Simulation summary

[DFT (PBEsol)] CaSr₂BaSe₄ (space group Cmmm), +1.5% equibiaxial strain in (010), other strain components zero: static dielectric constant ε0 = 13.0
[DFT (PBEsol)] BaMg2As2O8 (space group R-3), at 4.5 GPa: static dielectric constant ε0 = 9.2
[DFT (PBEsol)] Ca2CN2BrI (space group Cm): static dielectric constant ε0 = 7.8
[DFT (PBEsol)] Al₃Ag₂LiO₆ (space group C2/m), same cell size and shape as LiAg₂Ga₃O₆: static dielectric constant ε0 = 11.3
[DFT (r2SCAN)] monoclinic Ga2S3 (space group Cc), at 4 GPa: static dielectric constant ε0 = 9.5; vs lab value: Ga2S3 (γ, F-43m) at ambient pressure: static permittivity = 7.5 (298 K, infrared reflectivity)
[DFT (r2SCAN)] ZnCa₂O₃ (space group Cc): static dielectric constant ε0 = 7.7
[DFT (PBEsol)] Li₂CsP (space group Pmmn) (remark: doubtful): static dielectric constant ε0 = 13.3
[DFT (PBEsol)] B1 AlN, under biaxial strain of -2% in the (110) plane: static dielectric constant ε0 = 16.3; vs lab value: unstrained AlN (P63mc): static permittivity = 8.9
[DFT (r2SCAN)] scheelite WCaO₄, +1.5% equibiaxial strain in (001), other strain components zero: static dielectric constant ε0 = 10.6; vs lab value: unstrained WCaO4 (I41/a): static permittivity = 10 (ceramic, microwave frequency, sintered 1150 C)
[DFT (r2SCAN)] SnMg₂SiN₄ (space group I4̄2m), at a pressure of 4 GPa: static dielectric constant ε0 = 8.7
[DFT (PBEsol)] Zn₂Si₂P₃Sb (space group C2) (remark: doubtful): static dielectric constant ε0 = 14.2
[DFT (PBEsol)] AcSBr (space group P4/nmm): static dielectric constant ε0 = 12.3
[DFT (r2SCAN)] Lu₂C₃N₆ (space group R32), +2.25% equibiaxial strain in (101̄0), other strain components zero: static dielectric constant ε0 = 9.3
[DFT (r2SCAN)] TlAlCl2F4 (space group C2/m): static dielectric constant ε0 = 9.5
[DFT (PBEsol)] Tl₂RbKO₂ (space group Cm), -2.4% equibiaxial strain in (010), other strain components zero: static dielectric constant ε0 = 10.1
[DFT (r2SCAN)] InSr₂NaI₆ (space group R3): static dielectric constant ε0 = 8.3
[DFT (PBEsol)] KB₂SbO₆ (space group R3̄): static dielectric constant ε0 = 6.8
[DFT (r2SCAN)] HgLiFrS₂ (space group I4̄m2), +1.5% shear deformation between [110] and [001]: static dielectric constant ε0 = 13.3
[DFT (r2SCAN)] Ga₃AlP₂Sb₂ (space group C2): static dielectric constant ε0 = 13.2
[DFT (PBEsol)] Sb₂Ga₂S₅Se (space group C2): static dielectric constant ε0 = 25.2
[DFT (r2SCAN)] ThCa₂S₄ (space group Cmmm): static dielectric constant ε0 = 11.1
[DFT (r2SCAN)] AgCaSbO₄ (space group I4̄), same cell size and shape as CaAgAsO₄: static dielectric constant ε0 = 7.7
[r2SCAN+D3(BJ)] Y₂CaF₈ (space group C2/m): static dielectric constant ε0 = 7.8
[DFT (r2SCAN)] GaAlAgKS₄ (space group I4̄): static dielectric constant ε0 = 8.0